Computed values

formula & system & functional & remark & log10 of the reaction probability per collision from the gas (300 °C, if the layer doesn't block it) \\
\hline
bond cleavage in HCOOH* to yield COOH* and H* on Mo(321) with an acetylacetonate adlayer of 1.8 ligands nm⁻² & 1.67 nm² cell, acac: acetylacetonate & harmonic transition-state theory on rev-vdW-DF2 & this method missed its lab check on clean surfaces' barriers; the layer has a lower arrangement that the search missed; any barrier to entering the layer is left out & 0.0 \\
elementary step HCOOH* → CHOH* + O* on Cl-covered Ru(0001) with 5.9 preadsorbed Cl atoms per nm² & cell cross-section 1.02 nm^2 & harmonic transition-state theory on optB88-vdW//rev-vdW-DF2 & the same calculation in rev-vdW-DF2 missed its lab check on clean surfaces' barriers; any barrier to entering the layer is left out & -6.6 \\